First-principles data

compound & case & functional & remark & magnetic moment within the HfF4's atomic spheres (at 363.11 fs) [μB] & magnetic moment within the HfF4's atomic spheres (at 410.8 fs) [μB] & magnetic moment within the HfF4's atomic spheres (at 456.25 fs) [μB] \\
\hline
reconstructed clean monoclinic HfO$_{2}$(001) in which each replaced O then gave way to 2 F, at 11.4 per nm² & recoil ejection of HfF4 from the surface, Hf at z$_{top}$ − 1.22 Å (z$_{top}$ = highest atom), HfF$_{4}$ kicked as one unit along the outward normal with its shared ligands, bonded to the surface via 2 Hf-O, 1 Hf-F and 4 F-Hf, A = 1.06 nm², T = 0 K, 19.1 eV recoil, single trajectory & r²SCAN molecular dynamics & may be off, as the trajectory didn't conserve energy well & 0.00 & 0.00 & 0.00 \\